When BH2 on N(CH3)2-precovered Mo(321) (3.6 N(CH3)2/nm²) (slab cell with a surface area of 1.11 nm²) is calculated with RPBE//rev-vdW-DF2 (remark: the same calculation in rev-vdW-DF2 missed its lab check on clean surfaces; the layer rearranges into a higher form than its reference, and a lower one may exist), the formation energy w.r.t. BH3(g) + H2(g) is -1.74 eV and the change in adsorption energy relative to the clean surface (positive = weaker binding) is 0.56 eV.
We ran rev-vdW-DF2 on SiHOC(CF3)(CHC(CF3)(O)) on Ir(100) (remark: this method missed its lab check) and found that its formation energy relative to H2O(g), CH4(g), SiH4(g), HF(g) and H2(g) is 5.53 eV.